First-principles data

adsorbate-free Pt (111) facet, surface Pt atom (bonded to 9 Pt, and to Cl of the adsorbate; 0.1 Å above the adsorbate-free surface's top heavy atom; one of 2 alike) beside intact adsorbed HfCl4, coverage 0.94 per nm²
functional: RPBE ΔSCF on r²SCAN+rVV10 geometries
remark: its lab check passed, but had no case like this
BE(Pt 4f7/2) relative to the Fermi edge with single-line experimental calibration: 71.06 eV
ΔEB(Pt 4f7/2) relative to the substrate line: 0.00 eV